Calculated properties

| Crystal | Space group | System | Theory | Result |
|---|---|---|---|---|
| cesium platinum iodide | Fm-3m | (111) surface, 13.0 Å thick | CHGNet 0.3.0 (machine-learned potential) | surface energy 0.02 J/m² |
| Li4PCl | R-3m | - | PBEsol | single-crystal elastic constant C33 34.87 GPa; single-crystal elastic constant C44 12.22 GPa |
| copper | - | - | r2SCAN+rVV10 | near-Fermi-level density of states (DOS, window half-width ≈ 0.2 eV) 0.285 states/eV per atom; average electron speed at the Fermi level 11.39 10⁵ m/s |
| cubic Laves phase CaPt2 | - | neutral B interstitial, 24 atoms/cell | PBE | near-Fermi-level density of states (DOS, window half-width ≈ 0.4 eV) 0.543 states/eV per atom |